{"formula": "I41/amd YSi2(001) on I-42m Cu2CdSnS4(001)", "xc": "r²SCAN+rVV10", "remark": "this method failed a lab check: work of separation", "ideal work of separation [J/m2]": 1.17}
{"formula": "orthorhombic Rb2PtS2(011) deposited on trigonal magnesium chloride (0001)", "xc": "r²SCAN+rVV10", "ideal work of separation [J/m2]": 0.221, "d_min (film–substrate) [Å]": 3.40, "interface dipole [eV]": -0.00365}
{"formula": "cubic aluminum(111) deposited on rhombohedral titanium(III) oxide (01-12), lattice match 2", "xc": "r²SCAN+rVV10", "ideal work of separation [J/m2]": 1.46, "d_min (film–substrate) [Å]": 1.90, "contact potential difference Φ(film) − Φ(substrate) [eV]": 1.17}
{"formula": "cubic PtSn2(110) deposited on monoclinic Cu2SiS3(010)", "xc": "r²SCAN+rVV10", "remark": "this method failed a lab check: work of separation", "ideal work of separation [J/m2]": 0.644}